Sn3TeSe8 (R-3m, No. 166), isolated sheet, 1 layer
functional: TM
electron affinity: 5.09 eV

Rb2CdSnTe4 (I-42m), (100) surface, 4.4 Å film
functional: HISS
electron affinity: 3.36 eV

(010)-oriented Mg6S5Se surface (C2/m, No. 12), 5.5 Å film
functional: r2SCAN+D3(BJ)
electron affinity: 3.64 eV

InSb2S4F, Mg_Sb defect (5-fold site) in a sheet, 1 in 8
functional: EV93
remark: doubtful
electron affinity: 5.28 eV

PbPo (Fm-3m), (110) surface, 11.6 Å film
functional: GGA-PBEsol
electron affinity: 4.39 eV

PbS (P63/mmc), (11-20) surface, 8.1 Å film
functional: GGA-PBEsol
electron affinity: 3.64 eV
measured: PbS (Fm-3m): electron affinity 4.6 eV (300 K)

In5P2As3 (C2), (100) surface, 9.5 Å film
functional: HISS
electron affinity: 3.47 eV

Ge5Si (P21/m), (010) surface, 4.0 Å film, hydrogen-capped
functional: HSE
electron affinity: 2.58 eV

Na2CdSTe (P3m1), (11-20) surface, 9.1 Å film
functional: N12-SX
electron affinity: 2.30 eV

InGa5TeSe5 (Cm, No. 8), isolated sheet, 1 layer
functional: rVV10
remark: doubtful
electron affinity: 4.38 eV

Ge3S2I2 (C2/m), sheet, 1 layer
functional: r2SCAN+rVV10
electron affinity: 4.06 eV

(001)-oriented beta-CsBiS2 surface, 7.2 Å film
functional: GGA-PBEsol
electron affinity: 2.50 eV